Computed values

trigonal ScLaPt2Al2 (P-3m1, no. 164), at p = 4 GPa
functional: HSE06
lowest zone-center optical phonon frequency (negative if imaginary): 74.69 cm⁻¹

orthorhombic CsMgAgS2 (Cmme, no. 67), (010) in-plane biaxial strain of +3%
functional: HSE06
lowest zone-center optical phonon frequency (negative if imaginary): 18.50 cm⁻¹